First-principles data

Within r²SCAN, wurtzite ZnO in P63mc is found to have a largest coupling of a longitudinal thickness vibration of 8.0 %, a largest longitudinal piezoelectric strain coefficient of 11.9 pC/N, a largest longitudinal piezoelectric stress coefficient of 1.28 C/m², a largest transverse coefficient e31,f of a clamped film of 1.31 C/m², a largest longitudinal piezoelectric voltage coefficient of 109.5 mV m/N and a largest harvesting figure e31,f²/ε of 18.4 GPa. Within r²SCAN, wurtzite MgS in P6₃mc is found to have a largest coupling of a longitudinal thickness vibration of 6.9 %, a largest longitudinal piezoelectric strain coefficient of 12.6 pC/N, a largest longitudinal piezoelectric stress coefficient of 0.62 C/m², a largest transverse coefficient e31,f of a clamped film of 0.56 C/m², a largest longitudinal piezoelectric voltage coefficient of 180.2 mV m/N and a largest harvesting figure e31,f²/ε of 4.9 GPa. LiMgScWN₄ in Pc was studied in r²SCAN, where its largest coupling of a longitudinal thickness vibration equals 27.1 %, its largest longitudinal piezoelectric strain coefficient equals 29.8 pC/N, its largest longitudinal piezoelectric stress coefficient equals 2.72 C/m², its largest transverse coefficient e31,f of a clamped film equals 1.69 C/m², its largest longitudinal piezoelectric voltage coefficient equals 131.8 mV m/N and its largest harvesting figure e31,f²/ε equals 22.9 GPa. Within r²SCAN, NaBaMgGaSe₄ in I4̄ is found to have a largest coupling of a longitudinal thickness vibration of 3.0 %, a largest longitudinal piezoelectric strain coefficient of 14.0 pC/N, a largest longitudinal piezoelectric stress coefficient of 0.39 C/m², a largest transverse coefficient e31,f of a clamped film of 0.89 C/m², a largest longitudinal piezoelectric voltage coefficient of 133.8 mV m/N and a largest harvesting figure e31,f²/ε of 7.4 GPa. LiYMgWN₄ in Pc was studied in r²SCAN, where its largest coupling of a longitudinal thickness vibration equals 37.8 %, its largest longitudinal piezoelectric stress coefficient equals 2.26 C/m², its largest transverse coefficient e31,f of a clamped film equals 6.36 C/m², its largest longitudinal piezoelectric voltage coefficient equals 413.2 mV m/N, its largest harvesting figure e31,f²/ε equals 90.7 GPa and its largest coupling of a shear thickness vibration equals 78.1 %. 8H-SiC was studied in r²SCAN, where its largest coupling of a longitudinal thickness vibration equals 0.0 %, its largest longitudinal piezoelectric strain coefficient equals 0.1 pC/N, its largest longitudinal piezoelectric stress coefficient equals 0.03 C/m², its largest transverse coefficient e31,f of a clamped film equals 0.03 C/m², its largest longitudinal piezoelectric voltage coefficient equals 0.9 mV m/N and its largest harvesting figure e31,f²/ε equals 0.0 GPa. KCaCdAlS₄ in Pc was studied in r²SCAN, where its largest coupling of a longitudinal thickness vibration equals 29.9 %, its largest longitudinal piezoelectric strain coefficient equals 61.2 pC/N, its largest longitudinal piezoelectric stress coefficient equals 1.14 C/m², its largest transverse coefficient e31,f of a clamped film equals 1.58 C/m², its largest longitudinal piezoelectric voltage coefficient equals 375.7 mV m/N and its largest harvesting figure e31,f²/ε equals 20.5 GPa. NaCuSiS₃ in Cc was studied in r²SCAN, where its largest coupling of a longitudinal thickness vibration equals 1.8 %, its largest longitudinal piezoelectric strain coefficient equals 6.6 pC/N, its largest longitudinal piezoelectric stress coefficient equals 0.38 C/m², its largest transverse coefficient e31,f of a clamped film equals 0.35 C/m², its largest longitudinal piezoelectric voltage coefficient equals 83.3 mV m/N and its largest harvesting figure e31,f²/ε equals 1.7 GPa. GaZr₂NbO₈ in I4̄2m was studied in r²SCAN, where its largest coupling of a longitudinal thickness vibration equals 7.8 %, its largest longitudinal piezoelectric strain coefficient equals 62.6 pC/N, its largest longitudinal piezoelectric stress coefficient equals 2.58 C/m², its largest transverse coefficient e31,f of a clamped film equals 5.83 C/m², its largest longitudinal piezoelectric voltage coefficient equals 117.0 mV m/N and its largest harvesting figure e31,f²/ε equals 72.0 GPa. Within r²SCAN, Zn₈(NH₂)₈ClF₇ in P1 is found to have a largest coupling of a longitudinal thickness vibration of 28.1 %, a largest longitudinal piezoelectric strain coefficient of 34.3 pC/N, a largest longitudinal piezoelectric stress coefficient of 0.56 C/m², a largest transverse coefficient e31,f of a clamped film of 0.22 C/m², a largest longitudinal piezoelectric voltage coefficient of 612.2 mV m/N and a largest harvesting figure e31,f²/ε of 0.9 GPa. Within r²SCAN, NaGaTe₂ in Pna2₁ is found to have a largest coupling of a longitudinal thickness vibration of 4.5 %, a largest longitudinal piezoelectric stress coefficient of 0.33 C/m², a largest transverse coefficient e31,f of a clamped film of 0.47 C/m², a largest longitudinal piezoelectric voltage coefficient of 342.3 mV m/N, a largest harvesting figure e31,f²/ε of 2.6 GPa and a largest coupling of a shear thickness vibration of 9.2 %. Within r²SCAN, MgAl₂SiN₄ in P2₁ is found to have a largest coupling of a longitudinal thickness vibration of 7.3 %, a largest longitudinal piezoelectric strain coefficient of 5.6 pC/N, a largest longitudinal piezoelectric stress coefficient of 1.51 C/m², a largest transverse coefficient e31,f of a clamped film of 1.05 C/m², a largest longitudinal piezoelectric voltage coefficient of 60.3 mV m/N and a largest harvesting figure e31,f²/ε of 12.7 GPa. Na₄CrSbO₆ in C2 was studied in r²SCAN+U, with HSE06's ε∞, where its largest coupling of a longitudinal thickness vibration equals 0.4 %, its largest longitudinal piezoelectric voltage coefficient equals 17.2 mV m/N, its largest harvesting figure e31,f²/ε equals 0.8 GPa and its largest coupling of a shear thickness vibration equals 0.5 %.